{"formula": "tetragonal NiIrSr2O6(1 0 0) slab", "sg": "I4/m", "case": "d_slab = 5.5 Å", "xc": "LDA", "computed band gap Eg [eV]": 0.00}
{"formula": "ZrSnS2Se2", "sg": "Cm", "case": "Ta substituting for Sn (5-fold site), 1 in 4", "xc": "BEEF-vdW", "remark": "doubtful: it includes the strain energy of another functional's geometry", "energy of substitution [eV]": -1.74}
{"formula": "rhombohedral Cu3Ni3S8", "sg": "R-3m", "case": "gold atom occupying a copper lattice site (6-fold site), 1 in every 6 substituted", "xc": "rev-vdW-DF2", "remark": "doubtful: it includes the strain energy of another functional's geometry", "energy of substitution [eV]": 0.69}
{"formula": "tetragonal Ag2Ti3", "sg": "I4/mmm", "case": "neutral titanium-site vacancy (next to 8 Ti), 25-site supercell", "xc": "PBEsol", "DOS within ~0.4 eV of EF [states/eV per atom]": 0.971}
{"formula": "NbWS3Te", "sg": "Pm", "case": "neutral W vacancy, 36-atom cell", "xc": "mBEEF", "DOS within ~0.4 eV of EF [states/eV per atom]": 0.452}
{"formula": "Sr6PdNi", "sg": "P-31c", "case": "Ag substituting for Pd, 1 in 4", "xc": "vdW-DF3-opt2", "remark": "doubtful: it includes the strain energy of another functional's geometry", "energy of substitution [eV]": 0.92}
{"formula": "monoclinic In4CuAg2(1 0 0) slab", "sg": "C2/m", "case": "d_slab = 11.9 Å", "xc": "HSE03", "remark": "doubtful: it includes the strain energy of another functional's geometry", "surface formation energy [J/m^2]": 0.70}
{"formula": "orthorhombic Al2CoY(0 0 1) slab", "sg": "Cmcm", "case": "d_slab = 14.0 Å", "xc": "r2SCAN", "surface formation energy [J/m^2]": 1.68}
{"formula": "monoclinic Fe8Bi4SO17", "sg": "Pm", "xc": "PBEsol+DMFT", "remark": "not the ground state", "maximum long-time d-shell magnetic moment in the paramagnetic phase [Bohr magnetons]": 4.726, "highest instantaneous on-site magnetic moment of the d electrons [Bohr magnetons]": 4.751}
{"formula": "AgSn4Se5", "sg": "I4/m", "xc": "PET-OMAD-S (machine-learned potential)", "stiffness matrix element C44 [GPa]": 10.15, "Voigt-Reuss-Hill Poisson ratio ν_VRH": 0.348, "aggregate compressional wave velocity VP [km s⁻¹]": 3.460, "speed of sound (shear waves, polycrystal) [km s⁻¹]": 1.672, "elastic Debye temperature θD [K]": 192.4}
{"formula": "monoclinic Ir2RhTe6", "sg": "C2/m", "xc": "LDA", "DOS within ~0.2 eV of EF [states/eV per atom]": 0.240}
{"formula": "monoclinic AgCsTeS3(0 0 1) slab", "sg": "P2_1/c", "case": "d_slab = 12.2 Å", "xc": "r2SCAN", "ionization energy [eV]": 4.54}
{"formula": "monoclinic In2RbCsAs2O", "sg": "Cm", "xc": "vdW-DF3-opt2", "harmonic average of the effective mass of holes over crystal directions [mₑ]": 0.434, "formation energy referenced to the C2/m phases of Cs2In2As2O and Rb2In2As2O [meV per atom]": 2.690}
{"formula": "MnFeCo2Ni4", "sg": "P4/mmm", "case": "Ir substituting for Co (next to 4 Mn and 8 Ni), 1 in 8", "xc": "r2SCAN", "remark": "doubtful: the cell isn't fully relaxed", "energy of substitution [eV]": -0.25}
{"formula": "rhombohedral AlCrIn2O6", "sg": "R3", "case": "mercury atom occupying an aluminum lattice site, 1 in every 4 substituted", "xc": "r²SCAN+rVV10", "total magnetization of the cell [Bohr magnetons]": 11, "maximum local spin moment [Bohr magnetons]": 2.573}
{"formula": "tetragonal Cu4Ni4Pd", "sg": "I4/mmm", "xc": "LDA", "DOS within ~0.2 eV of EF [states/eV per atom]": 1.276, "spin polarization around the Fermi energy [%]": -27.48, "maximum local spin moment [Bohr magnetons]": 0.168}
{"formula": "Hg2PoTe", "sg": "P4/mmm", "case": "Sn substituting for Po, 1 in 8", "xc": "optB88-vdW", "DOS within ~0.4 eV of EF [states/eV per atom]": 0.555}
{"formula": "Au2Cu", "sg": "P-62m", "xc": "vdW-DF3-opt1", "DOS within ~0.2 eV of EF [states/eV per atom]": 0.289}
{"formula": "triclinic CsH2N", "sg": "P1", "case": "carbon atom occupying a nitrogen lattice site, 1 in every 8 substituted", "xc": "PBEsol", "a-axis lattice constant [Å]": 4.219, "b [Å]": 4.544, "lattice parameter c [Å]": 4.580, "average bond length at the dopant site (2 nearest neighbors) [Å]": 1.128, "lattice volume change on a per-atom basis [%]": 1.725}
{"formula": "tetragonal IrNb", "sg": "P4/mmm", "xc": "LDA", "DOS within ~0.4 eV of EF [states/eV per atom]": 0.844}
{"formula": "tetragonal Al3InP2As2", "sg": "P-4m2", "case": "beryllium atom occupying an aluminum lattice site (next to 2 As and 2 P), 1 in every 12 substituted", "xc": "r²SCAN+rVV10", "remark": "doubtful", "total magnetization of the cell [Bohr magnetons]": 0.398, "maximum local spin moment [Bohr magnetons]": 0.053}
{"formula": "orthorhombic Tl3FrI4", "sg": "Cmmm", "case": "indium atom occupying a thallium lattice site (site 1 of 2), 1 in every 12 substituted", "xc": "r2SCAN", "energy of substitution [eV]": 0.52}
{"formula": "rhombohedral Ti8C5O3", "sg": "R-3m", "xc": "HSE06", "DOS within ~0.4 eV of EF [states/eV per atom]": 0.283}
{"formula": "ScBr3", "case": "Se substituting for Br in a sheet, 4.17% Se", "xc": "PBEsol", "computed E_gap (HOMO-LUMO) [eV]": 0.604}